Computed values

wurtzite ZnO [P63mc], indium replacing zinc next to a zinc-site vacancy (InZn–VZn), charge +1, spin 1, about Cs symmetry, nucleus: Zn with 4 O at 1.94 to 2.00 Å, 2.0 Å from the atom with the most spin, mean of 2 alike, the lower in isotropic coupling's size of 2 such; HSE06; quadrupole coupling eQVzz/h of ⁶⁷Zn 16.9 MHz; field-gradient asymmetry η 0.37; net spin on the atom (in its Voronoi cell) 0.005 electrons; net s spin on the atom (in its PAW sphere) -0.005 electrons; net p spin on the atom (in its PAW sphere) -0.007 electrons; net d spin on the atom (in its PAW sphere) 0.016 electrons